Computed values

freestanding ZrO₂ membrane with (111) faces and 6 cation layers, derived from the polar oIII polymorph (Pca2_1), polar axis c, with 1 × (OH⁻ added on the positive face and H⁺ added on the negative face), doped with 2 Al for Zr and 1 O vacancy per 46 Å² cell, dopants in the outermost cation layer at the polarization's positive face by one-shot HSE06 on r2SCAN+rVV10 orbitals and geometries (remark: not checked against measurements; includes a lasting rearrangement of the host) → dissolution energy of α-Al₂O₃ in the host, with monoclinic ZrO₂ expelled 0.432 eV per Al